Simulation summary

Bi$_4$CaO$_9$ [P2/c]; Meep, on r2SCAN with the gap of HSE06; efficiency of a flat lens's zone at 532 nm 61.6 %